Computed values

zircon-type HfSiO₄, nitrogen replacing oxygen, charge 0, spin 1/2, about Cs symmetry, nucleus: N with 1 Si at 1.71 Å and 2 Hf at 2.16 to 2.27 Å, part of the defect and with the most spin; PBEsol on HSE06 geometries; isotropic hyperfine parameter A_iso of ¹⁴N: 16.4 MHz; axial part b of the ¹⁴N hyperfine interaction (A∥ = a_iso + 2b): 34.8 MHz; quadrupolar coupling constant CQ for nitrogen-14: 5.59 MHz; net spin within the atom's Voronoi cell: 0.784 electrons
a-SiO₂ (4.1 OH/nm²), band of the umbrella of CH3 bonded to C (mixed with the wag of CH2 bonded to C and N; 3 modes per cell) at the reacting site after the step O-H* + Hf(NEtMe)4 → O-Hf(NEtMe)3* + HNEtMe, lateral cell size 1.5 nm²; r²SCAN+rVV10 (remark: such values missed their lab check in r2SCAN+rVV10; one small patch, and a learned potential made the glass; the product may have lower forms); mean harmonic wavenumber weighted by IR intensity: 1401 1/cm
a-InGaZnO₄ (cooling rate 270 K/ps), Ga atom (neighbours O at 1.82, 1.82 and 1.83 Å; nearest metal Zn at 2.75 Å; 2.15 Å from the defect) with the most spin in its sphere at an O vacancy (charge +1; the missing O was bonded to 1 In, 1 Ga and 1 Zn; nearest metals Zn at 1.7 Å, Ga at 2.1 Å, In at 2.5 Å, Ga at 3.2 Å and Ga at 3.5 Å); HSE06 on r²SCAN geometries (remark: a learned potential made the glass; this form is never the stable one in HSE06); s-orbital spin population in the atom's PAW sphere: 0.059 electrons; p-orbital spin population in the atom's PAW sphere: 0.091 electrons; l = 2 spin population in the atom's PAW augmentation sphere: 0.016 electrons
Ru(0001) surface with a 1/4 ML p(2×2) oxygen adlayer in hcp hollow sites, C atom (in C9H15Pt; bonded to H, 2 C and Pt; one of 4 alike) of the adsorbed product of the step Pt(MeCp)Me3 → C9H15Pt* + H* (Pt(MeCp)Me3 dissociates at a C-H bond of the ring's methyl), coverage = 0.99/nm2; RPBE ΔSCF on r²SCAN+rVV10 geometries (remark: not checked against measurements; the product may have lower forms); core-level C 1s binding-energy shift (relative to C bonded to H, 2 C and Pt in gaseous Pt(MeCp)Me3, 1.43, 1.43 and 2.33 Å from its heavy neighbours, after adding the adsorbate-free surface's work function): -0.31 eV
threefold-coordinated Ge atom with one dangling bond and three Ge neighbours, near the interface between HfO₂ and Ge(001), 0.7 Å into the Ge from interface 2, the lower (001) face of Ge against HfO2, total charge +1, reaction: Ge-H + H in a bond of the channel → bare Ge + H2; HSE06 hybrid DFT (remark: one path at one site in one model; an end point may not be fully relaxed; may include a change elsewhere in the stack; the reactants have a lower arrangement; not checked against measurements); E_rel of the initial state (ref. neutral DB alone, H₂(g) and one hole at the Ge VB edge): 0.15 eV
CH₃CHCH₂ adsorbed on the Ir (211) facet; detailed balance with unit sticking on rev-vdW-DF2 (remark: this method missed its lab check on binding energies); log₁₀ of the desorption rate coefficient in s⁻¹ at 200 °C: -3.5; log₁₀ of the desorption rate coefficient in s⁻¹ at 300 °C: 0.1; log₁₀ of the desorption rate coefficient in s⁻¹ at 400 °C: 2.6
otherwise clean Si(001)-2×1, strained by −1.5% in its plane, reaction SiH2* → SiH* + H* (decomposition of an adsorbed fragment; the group's H moves to a surface Si atom that is bonded to its site) bridging neighbouring atoms of two dimers in one row (Si and Si), 2.29 nm² cell; rev-vdW-DF2//r²SCAN+rVV10 (remark: not checked against measurements; a state with two lone dangling bonds may have a lower, spin-polarized form; its electronic state is in doubt); reaction energy (negative = exothermic): 0.13 eV
CH3C(CH3)NCCH2 adsorbed on Ni/Si-terminated NiSi(111); r²SCAN+rVV10//rev-vdW-DF2 (remark: the same calculation in rev-vdW-DF2 missed its lab check); formation energy taking CH₄(g), NH₃(g) and H₂(g) as reference states: 4.55 eV